First-principles data

When F on N's site with added H near the interface of SiO2 on the polar faces of GaN (3.2 Å into the GaN from interface 1, the Ga face, (0001), of GaN against SiO2) is calculated with HISS (remark: one site in one model; shallow levels aren't counted; its depth differs with its charge), the stable charge state at the VBM of GaN is 3 e and the stable defect charge state at E$_F$ = E$_C$ of GaN is 1 e.
We ran HSE on HfO$_2$/GaN(0001) interface with a nearby oxygen vacancy (amorphous HfO$_2$ on GaN(000$\bar{1}$) (N face), interface no. 2, 2.1 Å from the interface into the HfO$_2$, site with 3 Hf nearest neighbours) (remark: one site in one model; shallow levels aren't counted; a lower structure may be missing) and found that its stable charge state at the VBM of GaN is 2 e and its stable defect charge state at E$_F$ = E$_C$ of GaN is 0.00 e.
We ran TASK on Al$_2$SiO$_5$/GaN(0001) interface with a nearby oxygen vacancy (GaN(0001) Ga-face/amorphous Al$_2$SiO$_5$, interface 1, 3.3 Å into the Al$_2$SiO$_5$, site with 2 Al + 1 Si nearest neighbours) (remark: one site in one model; shallow levels aren't counted; includes a wider rearrangement of the stack; a lower structure may be missing) and found that its stable charge state at the VBM of GaN is 2 e and its stable defect charge state at E$_F$ = E$_C$ of GaN is 0.00 e.
We ran r²SCAN on an O vacancy with added H and F near the interface of Al2O3 on GaN(0001) (Al$_2$O$_3$/GaN interface #1 (Ga-polar, (0001)), 0.8 Å on the amorphous Al$_2$O$_3$ side) (remark: one site in one model; shallow levels aren't counted) and found that its stable charge state at the VBM of GaN is 2 e and its stable defect charge state at E$_F$ = E$_C$ of GaN is 0.00 e.
We ran r²SCAN on Ga vacancy point defect near the junction of GaN(0001) and Al$_{0.25}$Ga$_{0.75}$N lattice-coherent with it in the plane (1.0 Å into GaN from interface 1, Ga-polarity (0001) face of GaN touching Al$_{0.25}$Ga$_{0.75}$N, 4 bonds to N) (remark: one site in one model; shallow levels aren't counted; the defect moves or rebonds away from this site) and found that its stable charge state at the VBM of GaN is 3 e and its stable defect charge state at E$_F$ = E$_C$ of GaN is -3 e.
When C on Ga's site with added H near the interface of Si3N4 on the polar faces of GaN (5.7 Å into the GaN from interface 1, the Ga face, (0001), of GaN against Si3N4) is calculated with r²SCAN (remark: one site in one model; shallow levels aren't counted; the passivant doesn't stay bonded at the defect), the stable charge state at the VBM of GaN is 2 e and the stable defect charge state at E$_F$ = E$_C$ of GaN is 0.00 e.